Computed values

DFT (r2SCAN) predicts that Cu2SnTeS2 (Imm2) has a density of 5.36 g/cm³, a decomposition energy (negative if stable) of 48 meV atom⁻¹ and a cohesive energy (E_coh) of 3.52 eV atom⁻¹.
r²SCAN+U gives RbVMo2O8 (rubidium vanadium molybdenum oxide) (#164) a density of 3.60 g/cm³ and a decomposition energy (negative if stable) of 1 meV atom⁻¹.
DFT (r2SCAN) gives intermetallic Pt8In (#139) a density of 19.73 g/cm³, a decomposition energy (negative if stable) of -1 meV atom⁻¹, a cohesive energy (E_coh) of 5.48 eV atom⁻¹ and a Fermi-level density of states of 1.05 per eV per atom.
DFT (r2SCAN) predicts that MgHfO3 (magnesium hafnium oxide) (#161) has a density of 7.33 g/cm³, a decomposition energy (negative if stable) of 32 meV atom⁻¹ and a cohesive energy (E_coh) of 6.76 eV atom⁻¹.
DFT (r2SCAN) gives ZrTi2O (zirconium titanium oxide) (#1) (nonmagnetic calculation) a density of 5.59 g/cm³, a cohesive energy (E_coh) of 5.95 eV atom⁻¹ and a Fermi-level density of states of 0.374 per eV per atom.
DFT (r2SCAN) gives intermetallic EuCu2Al3 (#191) a density of 5.78 g/cm³, a decomposition energy (negative if stable) of -35 meV atom⁻¹, a cohesive energy (E_coh) of 3.87 eV atom⁻¹ and a Fermi-level density of states of 0.46 per eV per atom.
r²SCAN+rVV10 gives Ga2Se3 (gallium selenide) (#164) a density of 5.63 g/cm³, a decomposition energy (negative if stable) of 169 meV atom⁻¹ and a cohesive energy (E_coh) of 3.36 eV atom⁻¹. In the lab, Ga2Se3 (phase not stated) shows a cohesive energy of 3.37 eV per atom (heats of formation).
DFT (r2SCAN) gives intermetallic ZrRh (#221) a density of 9.13 g/cm³, a decomposition energy (negative if stable) of 77 meV atom⁻¹, a cohesive energy (E_coh) of 6.36 eV atom⁻¹ and a Fermi-level density of states of 0.93 per eV per atom.
r²SCAN+D4 gives LiAuI4 (lithium gold iodide) (#14) a density of 5.80 g/cm³ and a decomposition energy (negative if stable) of -10 meV atom⁻¹.
r²SCAN+rVV10 predicts that CuCd2InSe4 (copper cadmium indium selenide) (#8) has a density of 5.69 g/cm³, a decomposition energy (negative if stable) of 28 meV atom⁻¹, a cohesive energy (E_coh) of 3.13 eV atom⁻¹ and a Fermi-level density of states of 0.01 per eV per atom.
DFT (r2SCAN) gives ordered Mg0.25Zn0.75S (#215) a density of 3.57 g/cm³, a decomposition energy (negative if stable) of 18 meV atom⁻¹ and a cohesive energy (E_coh) of 3.37 eV atom⁻¹.
DFT (r2SCAN) predicts that HfPtGe (hafnium platinum germanide) (#62) has a density of 14.71 g/cm³, a decomposition energy (negative if stable) of 108 meV atom⁻¹, a cohesive energy (E_coh) of 6.27 eV atom⁻¹ and a Fermi-level density of states of 0.05 per eV per atom.